DFT results

Calculations on H$_{2}$/TiSi(210) (Si termination, lattice parameters b < c < a) with detailed balance with unit sticking on RPBE//rev-vdW-DF2 (remark: the same calculation in rev-vdW-DF2 missed its lab check on binding energies) yield a log10 of the rate constant for desorption in s⁻¹ at 200 °C of 13.6, a log10 of the rate constant for desorption in s⁻¹ at 300 °C of 13.8 and a log10 of the rate constant for desorption in s⁻¹ at 400 °C of 13.8.
Calculations on the gas-phase dissociative ionization e⁻ + BCl2(dmae) → BCl(dmae) + Cl⁺ + 2 e⁻ (dmae: 2-dimethylaminoethoxo) with B2GP-PLYP-D3(BJ)//ωB97X-D3(BJ) (remark: not checked against measurements) yield a thermochemical threshold at 0 K of 17.98 eV.